Calculated properties

Cu<sub>2</sub>Hg<sub>0.5</sub>Co<sub>0.5</sub>SnS<sub>4</sub> (I-42m, #121), statistically disordered mixed crystal / r2SCAN / mean sizes of spin moments in atomic spheres (Co) 2.27 μB
Y<sub>0.375</sub>Gd<sub>0.625</sub>TiO<sub>3</sub> (Pnma, #62), statistically disordered mixed crystal / r2SCAN+U / mean sizes of spin moments in atomic spheres (Gd) 6.82 μB / mean sizes of spin moments in atomic spheres (Ti) 0.67 μB
Cr<sub>1.5</sub>Ta<sub>1.5</sub>B<sub>4</sub> (Immm, #71), statistically disordered mixed crystal / r2SCAN / mean sizes of spin moments in atomic spheres (Cr) 1.73 μB
Ca<sub>2</sub>Sr<sub>2</sub>IrO<sub>6</sub> (R-3c, #167), statistically disordered mixed crystal / r2SCAN / mean sizes of spin moments in atomic spheres (Ir) 0.46 μB / mean sizes of spin moments in atomic spheres (O) 0.05 μB
Mo<sub>0.65</sub>Hf<sub>0.35</sub>Se<sub>2</sub> (R3m, #160), statistically disordered mixed crystal / r2SCAN+rVV10 / mean sizes of spin moments in atomic spheres (Mo) 0.19 μB
Ni<sub>0.25</sub>Mn<sub>0.75</sub>MoO<sub>4</sub> (P2/c, #13), statistically disordered mixed crystal / r2SCAN+U / mean sizes of spin moments in atomic spheres (Mn) 4.09 μB / mean sizes of spin moments in atomic spheres (Ni) 1.70 μB
Ni<sub>0.5</sub>Fe<sub>0.5</sub>TiO<sub>3</sub> (R-3, #148), statistically disordered mixed crystal / r2SCAN+U / mean sizes of spin moments in atomic spheres (Fe) 3.41 μB / mean sizes of spin moments in atomic spheres (Ni) 1.70 μB
Ti0.75Zr2.25Si (P42/n), random alloy / r2SCAN / mean sizes of spin moments in atomic spheres (Zr) 0.07 μB / mean sizes of spin moments in atomic spheres (Ti) 0.46 μB